{"formula": "bromargyrite (silver bromide)", "case": "neutral interstitial Cu atom, 32-atom supercell, Br-rich conditions", "xc": "AM05", "remark": "doubtful", "formation enthalpy [eV]": 1.59}
{"formula": "NbTi₅CN₅", "sg": "P3m1, no. 156", "case": "neutral C antisite on the N site (site 5 of 5), 48-atom supercell, referenced to the pure elements", "xc": "HSE06", "remark": "doubtful: it includes the strain energy of another functional's geometry", "formation enthalpy [eV]": 1.16}
{"formula": "MoTaSe₃Te", "sg": "Pmm2, no. 25", "case": "neutral Mo monovacancy (next to 4 Se and 2 Te), 24-atom supercell, referenced to the pure elements", "xc": "rVV10", "remark": "doubtful: the cells may differ in a second way, such as a distortion that only some of them made, so their differences needn't come from the stated change", "formation enthalpy [eV]": 2.29}
{"formula": "ordered Hf₀.₇₅Zr₀.₂₅Se₁.₅Te₀.₅", "sg": "P2/m, no. 10", "case": "neutral interstitial H atom, 24-atom supercell, referenced to the pure elements", "xc": "rVV10", "formation enthalpy [eV]": 0.78}
{"formula": "Zn₄Hg₂SeTe₅", "sg": "Cm, no. 8", "case": "neutral Zn monovacancy (site 3 of 4), 36-atom supercell, referenced to the pure elements", "xc": "r2SCAN", "formation enthalpy [eV]": 2.48}
{"formula": "Au₅Pd₅Sc₂", "sg": "C2/m, no. 12", "case": "neutral Au monovacancy (next to 2 Au, 8 Pd and 2 Sc), 36-atom supercell, referenced to the pure elements", "xc": "r2SCAN", "formation enthalpy [eV]": 1.62}
{"formula": "Sc₂PBi", "sg": "R-3m, no. 166", "case": "neutral interstitial O atom, 28-atom supercell, referenced to the pure elements", "xc": "PBEsol", "formation enthalpy [eV]": -1.98}
{"formula": "YLa₂MgO", "sg": "P4/mmm, no. 123", "case": "neutral La antisite on the Mg site, 40-atom supercell, referenced to the pure elements", "xc": "HSE06", "remark": "doubtful: it includes the strain energy of another functional's geometry", "formation enthalpy [eV]": 0.97}
{"formula": "PtSn₃S₈", "sg": "R-3m, no. 166", "case": "neutral Sn antisite on the S site (next to 1 Pt and 2 Sn), 24-atom supercell, referenced to the pure elements", "xc": "r2SCAN+D3(BJ)", "formation enthalpy [eV]": 1.64}
{"formula": "GaPd₆Zr", "sg": "P4/mmm, no. 123", "case": "neutral Pd monovacancy (next to 8 Pd and 4 Zr), 32-atom supercell, referenced to the pure elements", "xc": "PBEsol", "formation enthalpy [eV]": 2.18}
{"formula": "SnIn₂Mg₉", "sg": "P4/mmm, no. 123", "case": "neutral Mg monovacancy (site 2 of 4), 24-atom supercell, referenced to the pure elements", "xc": "OFR2", "remark": "doubtful: it includes the strain energy of another functional's geometry", "formation enthalpy [eV]": 0.85}
{"formula": "WZr₃N₆", "sg": "Cmc2₁, no. 36", "case": "neutral Zr monovacancy (site 1 of 2), 40-atom supercell, referenced to the pure elements", "xc": "r2SCAN", "remark": "doubtful", "formation enthalpy [eV]": 12.98}